Computed values

DFT-HSE06 run on titanium vanadium molybdenum oxide (TiVMo2O10) [P4, no. 75], niobium-on-molybdenum substitution, 1 in 4 finished: net spin moment of the cell = 1 μB, largest spin moment on one atom = 0.537 μB
DFT-PBEsol run on lithium calcium gallium fluoride (LiCaGaF6) [P312, no. 149] finished: mean electron mass = 0.62 m_e
AM05 run on intermetallic Mg3Y3Ir2Al [P31m, no. 157], silver-on-iridium substitution, 1 in 6 finished: density of states within about 0.4 eV of the Fermi level = 0.640 states/eV per atom
DFT-HSE06 run on intermetallic BaAu2GaAl [Cmme, no. 67], palladium-on-gold substitution (5-fold site), 1 in 12 finished: density of states within about 0.4 eV of the Fermi level = 0.480 states/eV per atom
DFT-PBEsol run on CHfN2Nb2 [I4mm, no. 107] (remark: without LO-TO splitting) finished: top optical phonon = 675 cm-1
GAM run on intermetallic YRh2Zn3 [P6/mmm, no. 191], neutral rhodium vacancy, 36-atom cell, from the pure elements (remark: doubtful: it includes the strain energy of another functional's geometry) finished: defect formation energy = 1.7 eV
DFT-PBEsol run on NiAl2O4 (nickel aluminum oxide) [I41/amd, no. 141], ruthenium-on-aluminum substitution, 1 in 8 finished: substitution energy = 5.7 eV
DFT-HSE06 run on intermetallic CaIn2Ir4Sn4(001) [I-42m, no. 121], 4.8 Å film (remark: doubtful: it includes the strain energy of another functional's geometry) finished: surface energy = 1.5 J/m2
DFT (LDA) run on hexagonal hafnium diboride finished: density of states within about 0.4 eV of the Fermi level = 0.100 states/eV per atom
r2SCAN+D3(BJ) run on cadmium zinc telluride (Cd2ZnTe3) [P1, no. 1], aluminum-on-zinc substitution (site 2 of 2), 1 in 4 finished: substitution energy = 1.1 eV
r2SCAN+rVV10 run on BaAl2O4 (barium monoaluminate) [P6322, no. 182], lead-on-aluminum substitution, 8.33% Pb finished: calculated widest gap near the Fermi level = 2.313 eV, calculated gap between filled and empty levels = 0.751 eV; vs experiment: undoped BaAl2O4 (P63): band gap = 5.8 eV (approximate)
DFT-HSE06 run on YbZn11 [I41/amd], Cd substituting for Zn (site 1 of 3), 1 in 22 finished: density of states within about 0.4 eV of the Fermi level = 0.165 states/eV per atom